Simulation summary

When Ag₅Cu₃ [P4/mmm] is calculated with DFT (r2SCAN), the E_f is 0.04 eV per atom.

We ran TM on FePb [P6/mmm] and found that its E_f is 0.33 eV per atom.

We ran DFT (r2SCAN) on MgYRhCu [F4̄3m] and found that its E_f is -0.41 eV per atom.

When BaOsAsO₆ [P312] is calculated with DFT (r2SCAN) (remark: not the ground state), the E_f is -1.78 eV per atom.

We ran WC on Ba₂Sr₂P₂O [I4/mmm] (remark: doubtful: it includes the strain energy of another functional's geometry) and found that its E_f is -1.60 eV per atom.

When CaRhSiN [P4/nmm] is calculated with MS-PBEl, the E_f is -1.01 eV per atom.

When phi-AgIn₂ is calculated with hybrid DFT (HSE06), the E_f is -0.05 eV per atom.

We ran OFR2 on TiNbRu₆ [P4/mmm] and found that its E_f is -0.16 eV per atom.

When CdCoCu₄O₆ [Pmm2] is calculated with DFT (r2SCAN) (remark: not the ground state; doubtful), the E_f is -0.83 eV per atom.

When CoNi₅ [P6̄m2] is calculated with DFT (LDA), the E_f is 0.02 eV per atom.

When HfW₂SiC₄ [P3m1] is calculated with hybrid DFT (HSE06), the E_f is 0.28 eV per atom.

We ran DFT (LDA) on LiSb₃O₄F₂ [Amm2] (remark: doubtful: it includes the strain energy of another functional's geometry) and found that its E_f is -1.89 eV per atom.

We ran optB86b-vdW on MgAlGaSnAs₄ [I4̄] and found that its E_f is -0.33 eV per atom.

We ran MACE-MPA-0 (machine-learned potential) on Hf2CrMn3 [R-3m] and found that its E_f is -0.28 eV per atom.

We ran DFT (PBEsol) on Cd₂AlPN₄ [Pmn2₁] and found that its E_f is -0.49 eV per atom.

We ran DFT (LDA) on NaScH₄ [Cmcm] (remark: doubtful: it relaxed to a cell whose proportions differ from the given one's by over 8%) and found that its E_f is -0.31 eV per atom.

When MgHgZnSe₃ [P3m1] is calculated with DFT (LDA), the E_f is -0.65 eV per atom.

When Ti₃Pt₃Ge₂Sn [I4̄m2] is calculated with PET-OMAD-S (machine-learned potential), the E_f is -0.87 eV per atom.

When V₃IrRh₂ [C2/m] is calculated with OFR2, the E_f is -0.43 eV per atom.

We ran DFT (PBEsol) on Lu₂Ga [I4/mmm] and found that its E_f is -0.39 eV per atom.

When Al₄PAs₃ [P4̄m2] is calculated with PBEsol+D3(BJ), the E_f is -0.39 eV per atom.

When Rb₂Li₂ZrTe₄ [C222] is calculated with WC, the E_f is -0.99 eV per atom.

We ran DFT (r2SCAN) on SrInAlTeSe₃ [Aem2] and found that its E_f is -1.24 eV per atom.

We ran AM05 on K₂Ag₂SeTe [P6̄m2] and found that its E_f is -0.62 eV per atom.

We ran MS-B86bl on GaAl₃As₂Sb₂ [P3m1] and found that its E_f is -0.27 eV per atom.

We ran DFT (PBEsol) on K3SbS3 [R3m] and found that its E_f is -0.94 eV per atom.

We ran PET-OMat-S (machine-learned potential) on ScHfZnCd [P4mm] and found that its E_f is -0.19 eV per atom.

We ran DFT (PBEsol) on MgAl₂Se₄ [I422] and found that its E_f is -0.82 eV per atom.

We ran hybrid DFT (HSE06) on defect stannite zinc thiogallate and found that its E_f is -0.86 eV per atom.

We ran hybrid DFT (HSE06) on RhInSn [Ima2] and found that its E_f is -0.51 eV per atom.

We ran RPA@PBEsol on Co2PtAl3 [P4/mmm] (remark: doubtful: it includes the strain energy of another functional's geometry) and found that its E_f is -0.64 eV per atom.

When Cs4ZnP2 [R-3m] is calculated with DFT (r2SCAN), the E_f is -0.52 eV per atom.